crystal, case, method, max. F restoring force [eV/Å], vertical distance risen by F at the point of strongest force [Å], exit angle relative to the surface normal as the fluorine breaks free [degrees], in-plane E_k of the F recoil as it escapes the surface [eV], E_k(slab) when the F gets clear of the surface [eV], max. displacement in the slab as the F gets clear [Å]
clean Si(100)-p(2×2) buckled-dimer surface after addition of 3.4 HF per nm², "recoil ejection of F from the surface, kick along the outward normal to the F atom, which has 1 F-Si bond to the surface and is outermost, 1.18 nm² cell at 0 K, one trajectory after a recoil of 6.819 eV", r2SCAN molecular dynamics, 3.95, 0.53, 18, 0.08, 0.32, 0.44